Q: What does LDA give for monoclinic In<sub>5</sub>GaAsN<sub>5</sub> (space group No. 8)?
A: The energy of mixing from In5GaAs6 and In5GaN6 in the Cm structure is 111.5 meV/atom.